Q: What does DD-RSH-CAM give for Cl at the O position in OZn?
A: The d_min(Cl–Zn), q = +1 is 2.34 Å and the displacement of Cl from the lattice site in charge state +1 is 0.05 Å.